crystal & functional & remark & log₁₀ of the desorption rate coefficient in s⁻¹ at 200 °C & log₁₀ of the desorption rate coefficient in s⁻¹ at 300 °C & log₁₀ of the desorption rate coefficient in s⁻¹ at 400 °C \\
\hline
CH2NH adsorbed on the Co/Si-terminated CoSi(100) surface & detailed balance with unit sticking on rev-vdW-DF2 & this method missed its lab check on binding energies & -2.3 & 1.2 & 3.6 \\